## α-cristobalite SiO2(101) with 4.9 single silanols per nm², etch step (*O)SiF3 + HCOOH(g) → *OH + SiF3(OCHO)(g) (HCOOH breaking the last Si-O back bond; once the site has reacted with 2 HF), 1.63 nm² cell
r2SCAN+rVV10 results
remark: the saddle covers only a later part of the step; the saddle may be that of another motion
dipole change Δμ per cell along the outward surface normal (TS minus starting surface): -0.12 e Å